DFT results

[r2SCAN] orthorhombic Cu2Si (space group Cmmm): lightness (L*) = 83, redness (a*) = 1, CIE b* = 6, C* (CIELAB color) = 7
[r2SCAN] hexagonal In6La2Sr (space group P6/mmm): hyperbolic spectral bandwidth Δ(ħω) = 0.00 eV, absorptive part ε_2 of the interband dielectric function averaged from 800 to 2500 nm = 29
[r2SCAN] orthorhombic TaLu3O7 (space group Cmcm): minimum Ta–O interatomic distance = 1.94 angstrom, minimum Lu–O interatomic distance = 2.16 angstrom
[r2SCAN] hexagonal CuMg3Y2 (space group P6_3/mmc): real part of the relative permittivity at 633 nm = -6.6, dielectric loss factor ε″ at 633 nm wavelength = 9.3
[r2SCAN] ScCo2In (space group Pmma): Sc 3d PDOS at E_F (states/eV/Sc atom) = 0.53, Co 3d PDOS at E_F (states/eV/Co atom) = 0.61, In 5s PDOS at E_F (states/eV/In atom) = 0.027, In 5p PDOS at E_F (states/eV/In atom) = 0.20
[r2SCAN] triclinic LiBSe3 (space group P-1): effective mass of electrons at an angle of 5° to [1−10] = 0.21 m0, electron effective mass in a direction tilted 3 degrees from the c axis = 2.1 m0, effective mass of electrons at an angle of 20° to [110] = 18 m0
[r2SCAN] RbKZrF6 (space group P-31c): minimum Zr–F interatomic distance = 2.02 angstrom, minimum K–F interatomic distance = 2.65 angstrom, minimum Rb–F interatomic distance = 2.83 angstrom
[r2SCAN] orthorhombic Pt2VNb (space group Cmmm): computed band gap = 0.00 eV
[r2SCAN] Li2AlRhO4 (space group C2/m): m_h* along b = 2.1 m0, m_h* (∥ c) = 38 m0
[r²SCAN+rVV10] C20H13ClO2S (space group P-1): electron DOS mass m_de = 7.4 m0, 300 K effective density of conduction-band states N_C = 5e+20 cm⁻³, energy difference between the first and second conduction bands = 0.00 eV, hole eff. mass = 6.1 m0, hole density-of-states effective mass = 7.0 m0, effective density of states in the valence band at 300 K = 4.6e+20 cm⁻³
[r2SCAN] tetragonal Al3Ni12As (space group P4/mmm): net magnetization = 0.00 μB/atom
[r²SCAN+rVV10 shifted to the HSE06 gap] anhydrous guanine (C5H5N5O): refractive index in the long-wavelength limit = 1.87, high-frequency dielectric constant ε_∞ = 3.51, real refractive index (589 nm) = 1.93, long-wavelength Δn = 0.531, optical birefringence at 589 nm = 0.608, V_d = 19